Calculated properties

r2SCAN+rVV10 predicts that Ge-substituted Hf₀.₅Zr₀.₅O₂ (monoclinic, P21/c) with a Ge cation fraction of 6.25% (polar-phase (001) in-plane lattice, ε_∥ = +1%, this phase in its lowest-energy epitaxial orientation, single quasirandom Hf₁₅Zr₁₅Ge₂O₆₄ supercell) (remark: not checked against measurements) has a shortest edge length of the pseudo-cubic unit cell of 5.068 Å, a median of the three pseudocubic lattice parameters of 5.136 Å and a longest pseudocubic lattice constant of 5.330 Å.
CCSD(T)//ωB97X-D3(BJ) predicts that electron-impact ion-pair formation from gas-phase AlCl(NH₂)₂ giving Al(NH₂)₂⁺ and Cl⁻ (remark: not checked against measurements) has a thermodynamic threshold energy at 0 K of 8.37 eV.
rev-vdW-DF2 gives subsurface interstitial H under the Ru/Si-terminated CsCl-type RuSi(110) surface (1.4 H atoms/nm², lowest-energy site within 2.15 Å below the surface) a H vib. freq. (fixed host, min. of 3 modes) of 369 cm⁻¹, a median of the three hydrogen vibration frequencies in the rigid-lattice approximation of 789 cm⁻¹ and a frozen-host frequency of the hardest of the three vibrational modes of the hydrogen atom of 896 cm⁻¹.
LAK predicts that L12 Al₃Lu [Pm3̄m] (remark: not checked against measurements) has a combined area of the spin-up and spin-down Fermi surfaces of 23.0 Å⁻², an average carrier speed at the Fermi level of 10.8 ×10⁵ m/s and an electronic density of states at the Fermi energy, N(E_F) of 0.263 states/(eV atom).